Calculated properties

| compound | symmetry | case | method | remark | result |
|---|---|---|---|---|---|
| α-quartz silicon dioxide | - | Mg(Si)-H(i) complex, net spin 1 μB at charge 0 and 0 μB at charge -1 | DFT-HSE06 | one vibration describes it poorly; such values missed their lab check | S (q = 0, from the q = -1 geometry) 32; effective phonon energy at charge 0, 0/-1 configuration coordinate 24 meV; S (q = -1, from the q = 0 geometry) 54; effective phonon energy at charge -1, 0/-1 configuration coordinate 24 meV; full width at half maximum of the emission band at 0 K for electron capture at charge 0 0.62 eV; luminescence band width at 0 K for capture of a hole by the defect with charge -1 0.50 eV |
| zinc-blende GaP | F-43m | O on P's site next to Zn on Ga's site, net spin 0 μB at charge 0 and 1 μB at charge -1 | HISS | one charge is never the lowest (negative U); one vibration describes it poorly; such values missed their lab check | S (q = 0, from the q = -1 geometry) 35; effective phonon energy at charge 0, 0/-1 configuration coordinate 23 meV; effective phonon energy at charge -1, 0/-1 configuration coordinate 17 meV; luminescence band width at 0 K for capture of a hole by the defect with charge -1 0.14 eV |
| monoclinic hafnia | - | point defect Cd(Hf), net spin 0 μB at charge 0 and 1 μB at charge -1 | HISS | a lower electronic state was found; one charge is never the lowest (negative U); one vibration describes it poorly; such values missed their lab check | S (q = 0, from the q = -1 geometry) 38; effective phonon energy at charge 0, 0/-1 configuration coordinate 84 meV; effective phonon energy at charge -1, 0/-1 configuration coordinate 29 meV |
| zinc-blende Si0.5Ge0.5 | F-43m, cubic | point defect Si(i), an ordered alloy, net spin 1 μB at charge +1 and 0 μB at charge 0 | DFT-HSE06 | one charge is never the lowest (negative U); one vibration describes it poorly; such values missed their lab check | S (q = +1, from the q = 0 geometry) 27; effective phonon energy at charge +1, +1/0 configuration coordinate 10 meV; S (q = 0, from the q = +1 geometry) 27; effective phonon energy at charge 0, +1/0 configuration coordinate 16 meV; full width at half maximum of the emission band at 0 K for electron capture at charge +1 0.14 eV |
| β-silicon nitride | P6_3/m, hexagonal | point defect Zn(Si), net spin 1 μB at charge +1 and 2 μB at charge 0 | DFT-r2SCAN | the spin is unsure; a lower electronic state was found; one vibration describes it poorly; one charge would lose its carrier to a band; from an extrapolated curve; such values missed their lab check | S (q = +1, from the q = 0 geometry) 68 |
| alpha-Al2O3 | R-3c | interstitial H, net spin 0 μB at charge +1 and 1 μB at charge 0 | DD-r²SCAN | one charge is never the lowest (negative U); one vibration describes it poorly; such values missed their lab check | S (q = +1, from the q = 0 geometry) 27; effective phonon energy at charge +1, +1/0 configuration coordinate 175 meV; effective phonon energy at charge 0, +1/0 configuration coordinate 74 meV |
| IGZO (InGaZnO4) | P2/m, monoclinic | H(i)-O(i) complex, with its cations ordered, net spin 0 μB at charge +1 and 1 μB at charge 0, in a metastable form at charge +1 | DD-r²SCAN | a lower electronic state was found; one charge is never the lowest (negative U); one vibration describes it poorly; from an extrapolated curve; such values missed their lab check | S (q = 0, from the q = +1 geometry) 150 |
| gallium(III) nitride (GaN) | - | point defect Ga(i), net spin 1 μB at charge +2 and 0 μB at charge +1 | DFT-r2SCAN | one vibration describes it poorly; such values missed their lab check | S (q = +2, from the q = +1 geometry) 41; effective phonon energy at charge +2, +2/+1 configuration coordinate 20 meV; S (q = +1, from the q = +2 geometry) 34; effective phonon energy at charge +1, +2/+1 configuration coordinate 19 meV; luminescence band width at 0 K for capture of a hole by the defect with charge +1 0.34 eV |
| silicon (Si) | - | Ga(Si)-C(i) complex, net spin 0 μB at charge +1 and 1 μB at charge 0, in a metastable form at charge 0 | HISS | it has rearranged away from the named sites; one vibration describes it poorly; such values missed their lab check | S (q = +1, from the q = 0 geometry) 43; effective phonon energy at charge +1, +1/0 configuration coordinate 12 meV; effective phonon energy at charge 0, +1/0 configuration coordinate 11 meV; luminescence band width at 0 K for capture of a hole by the defect with charge 0 0.09 eV |
| 4H-silicon carbide | - | P(Si)-H(i) complex, on the quasi-cubic site of Si, net spin 0 μB at charge +2 and 1 μB at charge +1, in a metastable form at charge +1 | HISS | one charge is never the lowest (negative U); it has rearranged away from the named sites; the pair isn't bound at some charges; one vibration describes it poorly; such values missed their lab check | S (q = +2, from the q = +1 geometry) 16; effective phonon energy at charge +2, +2/+1 configuration coordinate 50 meV; effective phonon energy at charge +1, +2/+1 configuration coordinate 59 meV; luminescence band width at 0 K for capture of a hole by the defect with charge +1 0.36 eV |
| m-zirconium dioxide | - | point defect V(Zr), net spin 0 μB at charge 0 and 1 μB at charge -1 | HISS | a lower electronic state was found; one vibration describes it poorly; such values missed their lab check | S (q = 0, from the q = -1 geometry) 35; effective phonon energy at charge 0, 0/-1 configuration coordinate 80 meV; effective phonon energy at charge -1, 0/-1 configuration coordinate 33 meV |
| zinc(II) oxide (ZnO) | - | point defect Rh(Zn), net spin 2 μB at charge +1 and 3 μB at charge 0 | DD-r²SCAN | a lower electronic state was found; one vibration describes it poorly; such values missed their lab check | S (q = +1, from the q = 0 geometry) 31; effective phonon energy at charge +1, +1/0 configuration coordinate 38 meV; S (q = 0, from the q = +1 geometry) 54; effective phonon energy at charge 0, +1/0 configuration coordinate 40 meV |
| magnesia (MgO) | - | point defect P(O), net spin 0 μB at charge +5 and 1 μB at charge +4 | DFT-HSE06 | it has rearranged away from the named sites; one charge is never the lowest (negative U); an unsure charge correction; one vibration describes it poorly; such values missed their lab check | S (q = +5, from the q = +4 geometry) 50; effective phonon energy at charge +5, +5/+4 configuration coordinate 62 meV; S (q = +4, from the q = +5 geometry) 64; effective phonon energy at charge +4, +5/+4 configuration coordinate 28 meV |
| germanium (Ge) | - | V(Ge)-F(i) complex, net spin 2 μB at charge -1 and 1 μB at charge -2 | HISS | the spin is unsure; one vibration describes it poorly; such values missed their lab check | S (q = -1, from the q = -2 geometry) 17; effective phonon energy at charge -1, -1/-2 configuration coordinate 9 meV; S (q = -2, from the q = -1 geometry) 14; effective phonon energy at charge -2, -1/-2 configuration coordinate 11 meV; luminescence band width at 0 K for capture of a hole by the defect with charge -2 0.06 eV |
| Si2N2O | Cmc21 | vacancy of Si, net spin 0 μB at charge -2 and 1 μB at charge -3, in a metastable form at charge -2 | DD-r²SCAN | a lower electronic state was found; one vibration describes it poorly; such values missed their lab check | S (q = -2, from the q = -3 geometry) 36; effective phonon energy at charge -2, -2/-3 configuration coordinate 57 meV; S (q = -3, from the q = -2 geometry) 170; effective phonon energy at charge -3, -2/-3 configuration coordinate 24 meV |